Simulation summary

With DFT-LDA, we obtain for a 2D slab of cadmium(II) chloride (CdCl$_2$) [R$\bar{3}$m] (thickness 1 layer) an ionization energy of 7.93 eV.
With DFT (r2SCAN), we obtain for a bromine dopant on a selenium site (Br$_{Se}$) (site 1 of 7) in a sheet of Ga$_6$In$_2$Se$_7$S (substitution level 1/14) a substitution energy of 1.35 eV.
With hybrid DFT (HSE06), we obtain for a bromine dopant on a sulfur site (Br$_{S}$) (site 2 of 3) in lithium orthothiophosphate (Li$_3$PS$_4$) [Pmn2$_1$] (substitution level 1/16) a substitution energy of 0.58 eV.
With DFT (r2SCAN), we obtain for the (100) facet of Zr$_6$B$_2$CS$_3$ [C2/m] (22.5 Å slab) a surface energy of 1.29 J/m2.
Calculations on Ta2Ti3NbW8Cr2 [Pm] with PET-OMat-S (machine-learned potential) yield a volume of 16.0 Å³/atom.
Calculations on ZrNi2Cu [I4/mmm] with DFT (PBEsol) yield a formation energy of -0.34 eV/atom.
Calculations on a neutral O vacancy (next to 1 Mn, 3 Na and 2 Sn) in Na2MnSnO4 [P2/m] (32-atom cell, from the pure elements) with N12 (remark: doubtful: it includes the strain energy of another functional's geometry) yield a formation energy of 4.12 eV.
Calculations on Na substituting for Ba in trigonal BaSi2 [P-3m1] (11.1% Na) with DFT (PBEsol) yield a density of states within about 0.4 eV of the Fermi level of 0.352 states/eV per atom.
With DFT (PBEsol), we obtain for FePtTe4 [#10] a density of states within about 0.4 eV of the Fermi level of 0.690 states/eV per atom, a spin polarisation near the Fermi level of -36.81 % and a largest spin moment on one atom of 0.803 μB.
Calculations on the (100) facet of AlFe$_5$Mn$_2$ [I4/mmm] (3.9 Å slab) with HISS yield a density of states within about 0.2 eV of the Fermi level of 0.200 states/eV per atom, a spin polarisation near the Fermi level of 29.68 % and a largest spin moment on one atom of 3.735 μB.
Calculations on InMo$_4$GeC$_2$ [P$\bar{6}$m2] with PET-OMat-S (machine-learned potential) yield a lowest optical phonon at the zone centre (negative if imaginary) of 72.83 cm⁻¹.
Calculations on a 2D slab of NbSe$_2$Br$_2$ [C2/m] (2L) with r²SCAN+D3(BJ) yield an ionization energy of 5.43 eV.
Calculations on the (001) facet of NiScP [Pnma] (3.5 Å slab) with PBEsol+DMFT yield a largest lasting moment of a d shell in the paramagnet of 0.046 μB, a largest instantaneous moment of a d shell of 0.980 μB and a mass enhancement of the quasiparticles of 1.079.
With r²SCAN+SOC, we obtain for Pt$_2$YSi [Pnma] a density of states within about 0.4 eV of the Fermi level of 0.345 states/eV per atom.
With HISS, we obtain for the (100) facet of Al$_3$Sc$_2$Ge$_2$ [C2/m] (14.4 Å slab) (remark: doubtful: it includes the strain energy of another functional's geometry) a surface energy of 1.29 J/m2.
With DFT (r2SCAN), we obtain for a lutetium dopant on a scandium site (Lu$_{Sc}$) (8-fold site) in GaZn$_2$PtSc$_4$ [R$\bar{3}$m] (substitution level 1/16) a lattice constant a of 4.705 Å, a lattice constant c of 22.95 Å, a mean distance from the doped site to its 8 nearest neighbours of 2.910 Å and a change in volume per atom of 0.768 %.